First-principles data

crystal  symmetry  theory  result
LiRa2OsO6  Fm-3m  r2SCAN  calculated electronic band gap 0.0 eV
CaCd2MnTe4  Pmn21  r²SCAN+rVV10  magnetization M 0.0 μB per atom